Calculated properties

We ran DFT (LDA) on neutral antisite Sn on the Cd sublattice in CdSnBi2 in I-42d, No. 122 (32-atom cell) and found that its D(E) averaged from about 0.4 eV below to about 0.4 eV above EF is 0.226 states/eV per atom.